DFT results

Compound  System  Theory  Remark  Result
TMCS on bare Ru(0001)  adsorbed without dissociation, 0.99/nm²  r²SCAN+rVV10  at best metastable, as a reacted form is lower in r2SCAN+rVV10  net Bader charge on the adsorbate 0.01 e; work function change on adsorption -1.32 eV
MoO2I2 adsorbed on Mo(110) with an H precoverage of 10.7 nm⁻²  supercell area of 1.12 nm²  rev-vdW-DF2  it may split as it lands  net Bader charge on the adsorbate -1.94 e; work function change on adsorption -0.34 eV; highest harmonic wavenumber of the adsorbate 551 cm-1
AsEt3 adsorbed on hydroxylated α-Al2O3(0001), with 15.3 bridging OH per nm²  adsorbed without dissociation, 0.73/nm²  r²SCAN+rVV10  -  net Bader charge on the adsorbate 0.04 e; vacuum level shift on adsorption -0.21 eV
HCOOH on the bare (001) surface of TiSi2 in the C54 structure  adsorbed without dissociation, 0.64/nm²  r²SCAN+rVV10  the thin slab distorts; the surface is metastable, as it has a lower form  net Bader charge on the adsorbate -1.55 e; work function change on adsorption -0.25 eV